When HfO8Sn2Ti (Imm2, #44) is calculated with DFT-PBEsol, the formation energy referenced to the Immm phases of HfTi3O8 and HfSn3O8 is 25.91 meV per atom.